Computed values

[HSE06] Ta2AuZn (Cmm2) (remark: doubtful: it includes the strain energy of another functional's geometry): heat of formation = -0.1 eV/atom
[r2SCAN] Ag₂AlInS₂Se₂ (No. 1): heat of formation = -0.7 eV/atom